{"formula": "TaVO4", "sg": "P2/c, no. 13", "case": "neutral Va_O, site 4g at 0.22 0.12 0.58, O-rich", "xc": "r2SCAN+U", "formation enthalpy [eV]": 6.25}
{"formula": "PrV2Al20", "sg": "Fd-3m, no. 227", "case": "neutral Va_V, V-rich", "xc": "DFT-r2SCAN", "formation enthalpy [eV]": 2.00}
{"formula": "ErZn11Al", "sg": "C2/m, no. 12", "case": "neutral Vac_Er, Er-rich", "xc": "DFT-r2SCAN", "formation enthalpy [eV]": 3.56}
{"formula": "BaSr3Ti4O12", "sg": "I4mm, no. 107", "case": "neutral Vac_Ti, Ti-rich", "xc": "DFT-r2SCAN", "formation enthalpy [eV]": 13.97}
{"formula": "β1-trinickel silicide", "case": "neutral Vac_Ni, Ni-rich", "xc": "DFT-r2SCAN", "formation enthalpy [eV]": 1.55}
{"formula": "L21 Co2FeGa", "case": "neutral Vac_Ga, Ga-rich", "xc": "DFT-r2SCAN", "remark": "ends as Co on Ga's site beside a vacancy of Co", "formation enthalpy [eV]": 1.92}
{"formula": "kusachiite (copper bismuth oxide)", "case": "neutral Vac_O, O-rich", "xc": "DFT-r2SCAN", "formation enthalpy [eV]": 3.27}
{"formula": "CaAs", "sg": "P-62m, no. 189", "case": "neutral Vac_As, site 2e at 0 0 0.29, As-rich", "xc": "r2SCAN+rVV10", "formation enthalpy [eV]": 1.84}